| Crystal | Symmetry | System | Method | Remark | Result |
|---|---|---|---|---|---|
| ordered Cd₀.₂Hg₀.₂Mg₀.₅Zn₀.₁Se | No. 6 | - | DFT-PBEsol | - | ΔH_f -0.81 eV per atom |
| Sc2Ga3AlN6 | C2/m | (100) surface, 9.1 Å film | r²SCAN+SOC | - | ionization potential 4.36 eV |
| CaHOF | Pmn21 | (100) surface, 10.6 Å film | DFT (LDA) | doubtful: it includes the strain energy of another functional's geometry | surface energy γ 0.99 J m-2 |
| Ca₂TeCl₂ | No. 164 | - | DFT (LDA) | - | hole conductivity effective mass (directional harmonic mean) 0.562 m_0; Hill shear modulus 20.62 GPa; VRH Young's modulus 53.92 GPa; second-order elastic constant C11 69.56 GPa; second-order elastic constant C12 34.19 GPa |